Calculated properties

TlAgSeO4 (I-4) | r2SCAN shifted to the HSE06 gap | index of refraction at 589 nm for light polarized perpendicular to the c-axis: 1.95 | refractive index along the c axis at 589 nm: 2.04
TaK3Po3Se (#160) | r2SCAN shifted to the HSE06 gap + SOC | index of refraction at 589 nm for light polarized perpendicular to the c-axis: 2.79 | refractive index along the c axis at 589 nm: 2.67
Ga2CuPd8 (#71) | r2SCAN | formation energy per atom: -0.36 eV atom⁻¹
PtNb6C4 (#63) | r2SCAN | imaginary part of the interband dielectric function at 3 eV: 15 | imaginary part of the interband dielectric function at 5 eV: 12